[r²SCAN+U+rVV10] CsLaCoCl6 (C2): 5p-projected electron count per Cs site in the occupied bands = 6.0, centre of gravity of the occupied Cs 5p states with respect to the top of the valence band = -5.97 eV, 5d-projected electron count per La site in the occupied bands = 1.5, 4f-projected electron count per La site in the occupied bands = 0.2, centre of gravity of the occupied La 4f states with respect to the top of the valence band = -0.90 eV, 3d-projected electron count per Co site in the occupied bands = 7.2
[r²SCAN+U+rVV10] C3H4FeO5 (Pc): dE_g/dP = -65.1 meV/GPa, calculated volume deformation potential of the band gap aV = 1.52 eV, calculated hydrostatic deformation potential of the lowest direct gap (dE/d ln V) = 1.52 eV, d ln M/d ln V = 0.00, inverse volume compressibility = 23.3 GPa
[r²SCAN + SOC] C12H9AgN4O3 (P-1): r²SCAN energy gap with spin-orbit interaction = 2.40 eV
[r²SCAN+rVV10] Rb3Tl2US6 (C2/m): EFG tensor eigenvalue Vzz for Tl = -3.24 ×10²¹ V/m², asymmetry parameter of the electric field gradient at Tl = 0.68
[r2SCAN meta-GGA] La3Mg7Pd4 (C2/m): hyperbolic bandwidth = 0.00 eV, mean imaginary part of the interband dielectric function from 800 to 2500 nm = 45
[r2SCAN meta-GGA] KSO2Cl (P21): magnitude of e²qQ/h at the S site = 30.1 MHz, highest S NQR frequency = 15.9 MHz, EFG tensor eigenvalue Vzz for Cl = 12.1 ×10²¹ V/m², asymmetry parameter of the electric field gradient at Cl = 0.11, magnitude of e²qQ/h at the Cl site = 23.9 MHz, highest Cl NQR frequency = 12.0 MHz
[r2SCAN meta-GGA] DyAu2Al2 (P4/nmm): Dy-5d N(EF) per eV per Dy atom = 0.81, Au-5d N(EF) per eV per Au atom = 0.090, Al-3p N(EF) per eV per Al atom = 0.35
[r2SCAN meta-GGA] Mg4In5Bi (Pmmm): unscreened plasma energy of the conduction electrons = 6.98 eV, lowest principal unscreened plasma frequency = 6.75 eV, lowest plasmon frequency = 11.54 eV, plasmonic quality factor −ε1/ε2 at 633 nm = 1.5, percentage of solar radiation absorbed by an opaque slab = 15 %, daylight transmittance of a 10 nm film = 14 %